Computed values

PBEsol on HSE06 geometries gives C on O's site in monoclinic ZrO2 in P21/c (charge +1, spin 1/2, on the O site with 3 Zr at a mean 2.09 Å, about C1 symmetry, nucleus: Zr with 6 O at 2.05 to 2.30 Å and 1 C at 2.50 Å, 2.5 Å from the atom with the most spin) (remark: this charge is never the stable one) a C_Q(⁹¹Zr) of -30.3 MHz and a Voronoi spin population of the atom of 0.098 electrons. HSE06 gives interstitial nitrogen (N_i) in ordered Hf0.5Zr0.5O2 in Pc (polar orthorhombic phase, Hf and Zr in alternate (001) planes, charge 0, spin 1/2, about C1 symmetry, nucleus: Zr with 7 O at 2.03 to 2.27 Å, 4.58 Å from the atom with the most spin) a C_Q(⁹¹Zr) of 16.2 MHz, an EFG asymmetry parameter η of 0.35, a Voronoi spin population of the atom of 0.003 electrons, an atomic s spin population ρ_s (PAW sphere) of 0.001 electrons and a d contribution to the site's PAW-sphere spin magnetisation of 0.002 electrons.